{"formula": "initially bare tetragonal SrTiO3(001), TiO2-ended, after adsorbing 9.9 HCl per nm²", "case": "removal of one surface atom as H2O(g), 1.21 nm² cell", "xc": "r2SCAN+rVV10", "remark": "not checked against measurements; a rebuilt layer, which a real surface needn't reach; an upper bound", "removal energy (at the easiest site found, with any ligands taken from the surface) [eV]": 1.93}
{"formula": "Ge(100) 2×1 with both atoms of every dimer bearing one H, after 4.7 HCl per nm² have adsorbed", "case": "removal of one surface atom as GeCl2(g), periodic surface cell, 1.28 nm² in area", "xc": "r2SCAN+rVV10", "remark": "not checked against measurements; a rebuilt layer, which a real surface needn't reach; an upper bound", "removal energy (at the easiest site found, with any ligands taken from the surface) [eV]": 1.07}
{"formula": "initially bare Si(100), with buckled dimers (p(2×2)), after adsorbing 6.8 HBr per nm²", "case": "removal of one surface atom as SiBr3(g), 1.18 nm² cell", "xc": "RPBE//r2SCAN+rVV10", "remark": "not checked against measurements; a rebuilt layer, which a real surface needn't reach; an upper bound", "removal energy (at the easiest site found, with any ligands taken from the surface) [eV]": 1.85}
{"formula": "initially bare 4H-SiC(11-20) slab + 14.9 F nm⁻²", "case": "removal of one surface atom as CF4(g), periodic surface cell, 1.07 nm² in area", "xc": "HSE06//r2SCAN+rVV10", "remark": "not checked against measurements; a rebuilt layer, which a real surface needn't reach; an upper bound", "removal energy (at the easiest site found, with any ligands taken from the surface) [eV]": 5.77}